DFT results

Crystal	Case	Functional	Remark	Long-range migration barrier from the deepest site (charge +1) [eV]
H_i in low-density a-InGaZnO₄ (ρ = 5.24 g/cm³)	mean of the samples	HSE06 (relaxed in HSE06)	a learned potential made the glass; the activation energy is too high, to judge by measurements	1.34